Computed values

With HSE06, we obtain for BaZrF6 (Fm-3m) (-2.25% biaxial strain in the (110) plane, other dimensions held) a mean NN distance of 2.064 angstrom, a minimum distance from Ba to its nearest neighbors of 2.507 angstrom and a maximum first-shell bond length around barium of 2.551 angstrom.
Calculations on tetragonal indium gallium aluminum arsenide (In4Ga3AlAs8) (#115) (at the lattice parameters of In4Ga3AlSb8) with r2SCAN yield a mean NN distance of 2.720 angstrom and an average of the 4 shortest interatomic distances from the As site of 2.752 angstrom.
Calculations on orthorhombic Ga3As2Sb (#71) (at the lattice parameters of In3As2Sb) with r2SCAN yield a mean NN distance of 2.735 angstrom and an average of the 6 shortest interatomic distances from the Ga site of 2.923 angstrom.
Calculations on monoclinic indium aluminum gallium arsenide (In8AlGaAs10) (#8) (uniaxially strained by +2% along [010], zero transverse strain) with r2SCAN yield a mean NN distance of 2.582 angstrom, a minimum distance from As to its nearest neighbors of 2.481 angstrom and a maximum first-shell bond length around arsenic of 2.674 angstrom.